a mean-field microkinetic model on optB88-vdW//rev-vdW-DF2 (worse than guessing on published processes) predicts that Mo deposition on a Mo(110) substrate by thermal ALD with sequential exposures to Mo(η6-ethylbenzene)2 and CH₃OH (doses: 10 Pa for 2 s then 100 Pa for 10 s, with 5 s purges, PhEt: ethylbenzene) (remark: this model missed its lab check; the model has no sink for the precursor's carbon, so any that stays limits growth; saturation is unsure, as dense layers rebuild the surface; no growth of Mo, with solid C favoured; that may be false, as this functional puts deposition too far uphill) has a net growth per cycle (GPC) of Mo at 100 °C of 0.00 atoms/nm², a net growth per cycle (GPC) of Mo at 200 °C of 0.00 atoms/nm², a net growth per cycle (GPC) of Mo at 300 °C of 0.00 atoms/nm² and a net growth per cycle (GPC) of Mo at 400 °C of 0.00 atoms/nm².